LiIO3 (P63): calculated and measured properties

C13
- calculated, r²SCAN: 8.7 GPa
- calculated, PET-OMAD-S (machine-learned potential): 11.77 GPa
- calculated, GGA-PBEsol: 12.32 GPa
- expt.: 9.25 GPa (hexagonal, single crystal, 298 K, constant electric field)
- expt.: 20.8 GPa (α, single crystal, constant electric field)

Lattice constant c
- calculated, LDA: 4.899 Å
- calculated, r²SCAN: 5.143 Å
- calculated, GGA-PBEsol: 5.062 Å
- calculated, r2SCAN+D3: 5.063 Å
- calculated, revPBE+D3: 5.082 Å
- calculated, RPBE: 5.656 Å
- calculated, HSE: 5.211 Å
- calculated, GGA-PBE: 5.279 Å
- calculated, r2SCANh: 5.122 Å
- calculated, HSE06+D3: 5.001 Å
- calculated, PBE0: 5.199 Å
- calculated, r2SCAN+D4: 5.084 Å
- calculated, BLYP: 5.454 Å
- calculated, PBE+D3: 5.105 Å
- expt.: 5.172 Å (α)
- expt.: 5.171 Å